Calculated properties

GGA-PBEsol predicts that substitutional Au on the Rh site in manganese rhodium silicide MnRhSi (Pnma) (on 1 of 8 sublattice sites) has a substitution energy of 1.38 eV.
GGA-PBEsol gives a neutral Ga-site vacancy (site 2 of 2) in intermetallic Ag₂Ga₃Al₆ (R-3m) (supercell of 44 atoms) a density of states within about 0.4 eV of the Fermi level of 0.374 states/eV per atom.
GGA-PBEsol gives Zn2SiGeP4 (I-4) a bulk modulus of 88 GPa.
HSE12 gives La₄N₂Se₃ (C2/c) a calculated widest gap near the Fermi level of 2.670 eV and a calculated gap between filled and empty levels of 2.670 eV.
LAK gives Ti4Co7Ge3Si3 (R3m) a density of states within about 0.4 eV of the Fermi level of 0.742 states/eV per atom.
r2SCAN+D4 predicts that the Ba₂HgO₂Br₂(010) surface (C2/m) (10.6 Å slab) has a calculated band gap of 3.60 eV.
r²SCAN gives Cl substituting for O in Ba2LaRuO6 (R-3) (1 in 18) (remark: not the ground state) a lattice constant a of 6.147 Å, a lattice constant c of 14.96 Å, a mean distance from the doped site to its nearest neighbour of 2.420 Å and a change in volume per atom of 3.345 %.
GGA-PBEsol predicts that the intermetallic Hf₂MoZn₂(100) surface (Cmmm) (7.3 Å slab) has a work function of 3.87 eV.
TPSS gives substitutional Sn on the As site in Bi₃AsS₃ (P2₁/m) (on 1 of 4 sublattice sites) a calculated widest gap near the Fermi level of 0.483 eV and a calculated gap between filled and empty levels of 0.000 eV.
r²SCAN gives a neutral In-on-Ga antisite (site 1 of 3) in indium gallium phosphide InGa₅P₆ (R3) (24-atom simulation cell, with respect to the elemental phases) a formation energy of 0.38 eV.
GGA-PBEsol gives a (110) slab of manganese arsenide Mn₂As (t ≈ 8 Å, outermost Mn atoms replaced with Cu) (remark: doubtful) a calculated band gap of 0.00 eV.
HSE gives the YTaN₂O(010) surface (Pmc2₁) (10.9 Å slab) a surface energy of 1.09 J/m2.
r²SCAN predicts that a neutral Si-site vacancy in hexagonal CrSi₂ (supercell of 27 atoms) has a net spin moment of the cell of 4.001 μB and a largest spin moment on one atom of 1.007 μB.
r2SCAN+rVV10 predicts that a neutral Te-site vacancy (next to 3 Cr and 1 In) in indium chromium vanadium telluride InCr₃VTe₈ (R3m) (26-atom simulation cell, with respect to the elemental phases) (remark: doubtful: it includes the strain energy of another functional's geometry) has a formation energy of 2.18 eV.
HSE gives SrSbS₂I (P2₁/m) a shortest distance between two atoms of 2.407 Å.
SevenNet-0 (machine-learned potential) predicts that intermetallic ZrAuCuNi₃ (R3m) has a volume of 13.6 Å³/atom.